formula  space group  system  method  remark  result  measured
La2BiAlO6  P4/mmm  -  SevenNet-0 (machine-learned potential)  -  wavenumber of the lowest-lying optical phonon at the Brillouin zone centre (negative if imaginary) -276.4 1/cm  -
Ge<sub>4</sub>SnS<sub>3</sub>Te<sub>2</sub>  I4mm, tetragonal  -  PET-OMat-S (machine-learned potential)  -  wavenumber of the lowest-lying optical phonon at the Brillouin zone centre (negative if imaginary) -131.5 1/cm  -
Na<sub>3</sub>VO<sub>4</sub>  I-42m, tetragonal  -  GGA-PBE  -  wavenumber of the lowest-lying optical phonon at the Brillouin zone centre (negative if imaginary) 136.2 1/cm  -
antifluorite Na2S  Fm-3m  -0.8% biaxial strain in the (001) plane  LDA  -  wavenumber of the lowest-lying optical phonon at the Brillouin zone centre (negative if imaginary) 197.2 1/cm  -
HfTi<sub>2</sub>VO<sub>8</sub>  Imm2, orthorhombic  -  MACE-MPA-0 (machine-learned potential)  -  wavenumber of the lowest-lying optical phonon at the Brillouin zone centre (negative if imaginary) -98.52 1/cm  -
Cs<sub>2</sub>InYBr<sub>6</sub>  Fm-3m, cubic  cell parameters taken from Cs<sub>2</sub>NaYBr<sub>6</sub>  MACE-MPA-0 (machine-learned potential)  -  wavenumber of the lowest-lying optical phonon at the Brillouin zone centre (negative if imaginary) -45.03 1/cm  -
tetragonal LaOBiS<sub>2</sub>  -  -  PET-MAD-S 1.6+D3(BJ) (machine-learned potential)  -  wavenumber of the lowest-lying optical phonon at the Brillouin zone centre (negative if imaginary) 20.85 1/cm  -
InGa2Al3As6  Pm  -  MACE-MPA-0 (machine-learned potential)  -  wavenumber of the lowest-lying optical phonon at the Brillouin zone centre (negative if imaginary) 48.55 1/cm  -
TaBGe<sub>2</sub>  P3m1, trigonal  -  GGA-PBEsol  -  wavenumber of the lowest-lying optical phonon at the Brillouin zone centre (negative if imaginary) 115.2 1/cm  -
BaCa<sub>2</sub>Ti<sub>3</sub>O<sub>9</sub>  Cmmm, orthorhombic  -  rigid-ion Morse (force field)  -  wavenumber of the lowest-lying optical phonon at the Brillouin zone centre (negative if imaginary) 77.02 1/cm  -
InGaAlAs3  P3m1  -  GGA-PBE  -  wavenumber of the lowest-lying optical phonon at the Brillouin zone centre (negative if imaginary) 48.15 1/cm  -
alpha-quartz SiO<sub>2</sub>  P3<sub>2</sub>21, trigonal  -  GGA-PBE  -  wavenumber of the lowest-lying optical phonon at the Brillouin zone centre (negative if imaginary) 113.1 1/cm; average high-frequency dielectric constant 2.435; long-wavelength refractive index n<sub>∞</sub> averaged over polarisation directions 1.560; signed birefringence (n<sub>ε</sub> − n<sub>ω</sub>) 0.009  electronic permittivity = 2.4 (α-quartz), refractive index = 1.544 (quartz, optical frequencies), size of the birefringence = 0.009 (quartz, approximate value)
L12 PtNi<sub>3</sub>  -  under an applied pressure of 8 GPa  PET-OMat-S (machine-learned potential)  -  wavenumber of the lowest-lying optical phonon at the Brillouin zone centre (negative if imaginary) 162.2 1/cm  -
rutile SnO2  P42/mnm  +3% biaxial strain in the (001) plane  GGA-PBE  -  wavenumber of the lowest-lying optical phonon at the Brillouin zone centre (negative if imaginary) 131.0 1/cm  -
CaHgOS  P6<sub>3</sub>mc, hexagonal  under biaxial strain of +1.6% in the (0001) plane  r²SCAN  -  wavenumber of the lowest-lying optical phonon at the Brillouin zone centre (negative if imaginary) 14.38 1/cm  -
Rb<sub>2</sub>Cs<sub>2</sub>Se<sub>3</sub>S<sub>3</sub>  Cm, monoclinic  -  GGA-PBE  -  wavenumber of the lowest-lying optical phonon at the Brillouin zone centre (negative if imaginary) 30.24 1/cm  -
BeHg<sub>3</sub>S<sub>3</sub>Se  R3m, rhombohedral  -  PET-OMAD-S (machine-learned potential)  -  wavenumber of the lowest-lying optical phonon at the Brillouin zone centre (negative if imaginary) 15.03 1/cm  -
K2PdC2  P-3m1  on the lattice of Rb2PdC2  GGA-PBEsol  -  wavenumber of the lowest-lying optical phonon at the Brillouin zone centre (negative if imaginary) 44.46 1/cm  -
InAlPSb  R3m  -  MACE-MPA-0 (machine-learned potential)  -  wavenumber of the lowest-lying optical phonon at the Brillouin zone centre (negative if imaginary) 49.79 1/cm  -
Na4H3F  P4/mmm  -  GGA-PBEsol  -  wavenumber of the lowest-lying optical phonon at the Brillouin zone centre (negative if imaginary) 100.7 1/cm  -
grattarolaite (Fe<sub>3</sub>PO<sub>7</sub>)  -  -2.25% (0001) biaxial strain, out-of-plane dimension fixed  PET-OMat-S (machine-learned potential)  not the ground state  wavenumber of the lowest-lying optical phonon at the Brillouin zone centre (negative if imaginary) -46.62 1/cm  -
Cd<sub>2</sub>Zn<sub>2</sub>S<sub>3</sub>Se  P3m1, trigonal  +1.5% (0001) biaxial strain, out-of-plane dimension fixed  GGA-PBEsol  -  wavenumber of the lowest-lying optical phonon at the Brillouin zone centre (negative if imaginary) 22.05 1/cm  -
Na<sub>2</sub>TaNbO<sub>6</sub>  P4/mmm, tetragonal  -  GGA-PBEsol  doubtful  wavenumber of the lowest-lying optical phonon at the Brillouin zone centre (negative if imaginary) -152.0 1/cm  -
rutile HfO2  P42/mnm  -  GGA-PBE  -  wavenumber of the lowest-lying optical phonon at the Brillouin zone centre (negative if imaginary) 90.44 1/cm  -